Cl in bcc W at the Σ = 3 symmetric tilt boundary, GB plane (111), rotation axis [1-10] (substituted for W where the boundary is most open, one solute atom per 0.70 nm² of grain boundary) was studied in r²SCAN (remark: this method missed its lab check; the solute relaxes over 1 Å off that site), where its segregation energy from substitutional solution in bulk tungsten (negative when the solute is bound) equals -2.00 eV.